| Compound | Case | Theory | Remark | Adsorption energy before reaction (negative if bound) [eV] | Energy change of reaction, separated reactants to products after desorption [eV] | E(adsorbed products) − E(separated reactants) [eV] | Product desorption energy [eV] |
|---|---|---|---|---|---|---|---|
| α-cristobalite SiO2(101) with 4.9 × 10¹⁴ F atoms per cm² | ligand transfer F* + CH3OH → OCH3* + HF, which hands OCH3 to a top Si atom (originally bonded to 3 O and 1 F), 1.63 nm² cell | rev-vdW-DF2//r2SCAN+rVV10 | not checked against measurements | -0.34 | 0.23 | -0.04 | 0.27 |